According to vdW-DF2, a Si-for-N substitution (site 1 of 6) in AlIn5N6 in P3m1, trigonal (1 of 18 replaced) (remark: doubtful: it includes the strain energy of another functional's geometry) has a substitution energy of 3.1 eV.

According to PET-OMAD-S (machine-learned potential), an Al-for-Sn substitution (next to 6 As) in ordered SnAs0.75P0.25 in Pm-3m, cubic (1 of 16 replaced) has a substitution energy of -0.1 eV.

At the PET-OMat-S (machine-learned potential) level, a Pt-for-Ru substitution in NiRuSi4 in P4/mmm, tetragonal (1 of 4 replaced) shows a substitution energy of -0.5 eV.

At the PBE level, a Se-for-P substitution in Al2NP in R-3m, rhombohedral (1 of 7 replaced) shows a substitution energy of 0.4 eV.

According to SevenNet-l3i5 (machine-learned potential), Bi substituting for Te in Hg5S4Te in I-4m2 (1 in 5) has a substitution energy of 0.7 eV.

According to PET-OMat-S (machine-learned potential), Y substituting for La in hexagonal La2O3 in P-3m1 (1 in 12) has a substitution energy of 0.0 eV.

At the LAK level, an As-for-Se substitution (site 2 of 3) in SnSSe in P3m1, trigonal (1 of 12 replaced) (remark: doubtful: it includes the strain energy of another functional's geometry) shows a substitution energy of 1.8 eV.

According to PBEsol, a Fe-for-vanadium substitution in Cr2VO6 in P42/mnm, tetragonal (1 of 4 replaced) has a substitution energy of 4.0 eV.

At the vdW-DF2 level, a Ga-for-Ge substitution (site 2 of 2) in Zr3Ge3N8 in C2, monoclinic (1 of 6 replaced) (remark: doubtful: it includes the strain energy of another functional's geometry) shows a substitution energy of -0.2 eV.

According to PBE+D3(BJ), Sb substituting for Sn in 2H-SnS2 in P-3m1 (under -1.2% of biaxial strain in the (0001) plane, 1 in 9) has a substitution energy of 1.1 eV.

At the LDA level, a Si-for-Al substitution in chalcopyrite AlCuS2 in I-42d, tetragonal (1 of 8 replaced) shows a substitution energy of 2.9 eV.

At the PBE level, Hf substituting for W in TaW2Si6 in C2/m (1 in 6) shows a substitution energy of 0.2 eV.

At the PBE level, a Bi-for-Ge substitution in PdPtGeSi in P21/m, monoclinic (1 of 8 replaced) shows a substitution energy of 1.2 eV.

According to PET-MAD-S 1.6 (machine-learned potential), a Te-for-S substitution (site 2 of 4) in SnW2NbS8 in P-6m2, hexagonal (1 of 24 replaced) (remark: doubtful: it includes the strain energy of another functional's geometry) has a substitution energy of 1.2 eV.

At the MACE-MPA-0 (machine-learned potential) level, an Al-for-Si substitution in NiCo3Si8 in Pm-3m, cubic (1 of 16 replaced) shows a substitution energy of -0.1 eV.

According to PBE, P substituting for Ge in zinc-blende SiGe in F-43m (1 in 16) has a substitution energy of 0.5 eV.

At the PET-OMat-S (machine-learned potential) level, an Al-for-Ge substitution (site 1 of 2) in ordered GeS0.5Te0.5 in Cm, monoclinic (1 of 18 replaced) shows a substitution energy of -0.6 eV.

At the optB88-vdW level, Sb substituting for As (site 2 of 5) in InGa4As5 in Cm (1 in 15) (remark: doubtful: it includes the strain energy of another functional's geometry) shows a substitution energy of 0.7 eV.

At the SCAN level, S substituting for N (site 3 of 4) in alpha-Si3N4 in P31c (1 in 16) (remark: doubtful: it includes the strain energy of another functional's geometry) shows a substitution energy of 5.4 eV.

At the LDA level, a Cd-for-Mg substitution in ordered Mg0.5Zn0.5Ag3 in P4/mmm, tetragonal (1 of 4 replaced) (remark: doubtful: it includes the strain energy of another functional's geometry) shows a substitution energy of 0.5 eV.

At the PBE+D3(BJ) level, a Br-for-S substitution (next to 3 W) in WTaS2Se2 in P3m1, trigonal (1 of 8 replaced) shows a substitution energy of 1.0 eV.

According to LDA, a Sn-for-In substitution (site 2 of 2) in InB2N3 in P3m1, trigonal (1 of 8 replaced) (remark: doubtful: it includes the strain energy of another functional's geometry) has a substitution energy of 0.5 eV.

At the PBE level, a Hf-for-Ta substitution in C15 V2Ta (1 of 8 replaced) (remark: doubtful: it includes the strain energy of another functional's geometry) shows a substitution energy of 0.5 eV.

At the PBE+D3(BJ) level, a Hg-for-Ga substitution (site 2 of 2) in gamma-GaSe (1 of 14 replaced) shows a substitution energy of 1.3 eV.

According to LDA, P substituting for S in Mg2SSe in C2/m (under -2.4% of biaxial strain in the (11-20) plane ({110} on the underlying cubic axes), 1 in 9) (remark: doubtful) has a substitution energy of 3.2 eV.

At the PET-OMat-S (machine-learned potential) level, a Sb-for-Si substitution (site 2 of 2) in ordered Sn0.25Si0.75O2 in P2/m, monoclinic (1 of 12 replaced) shows a substitution energy of 4.5 eV.

At the PBE+rVV10L level, a Ge-for-As substitution in NiCuSrAs2 in I-4m2, tetragonal (1 of 10 replaced) (remark: doubtful: it includes the strain energy of another functional's geometry) shows a substitution energy of 0.2 eV.

According to LAK, an In-for-Si substitution (site 2 of 3) in TiSiC2 in P3m1, trigonal (1 of 9 replaced) (remark: doubtful: it includes the strain energy of another functional's geometry) has a substitution energy of 3.2 eV.

According to SevenNet-l3i5+D3(BJ) (machine-learned potential), F substituting for O (next to 2 Mg and 4 Zn) in MgZnO2 in Pmmn (under -2% of biaxial strain in the (010) plane, 1 in 16) has a substitution energy of 1.0 eV.

At the LDA level, a Ga-for-Sn substitution in CdSnSeTe in R3m, rhombohedral (1 of 7 replaced) (remark: doubtful: it includes the strain energy of another functional's geometry) shows a substitution energy of 0.1 eV.

According to PBEsol, Hf substituting for Ca in CaB6 in Pm-3m (1 in 8) (remark: doubtful: it includes the strain energy of another functional's geometry) has a substitution energy of 2.8 eV.

At the PBE+D3(BJ) level, a Ta-for-W substitution in WNbSe2Te2 in P-6m2, hexagonal (1 of 4 replaced) shows a substitution energy of -0.6 eV.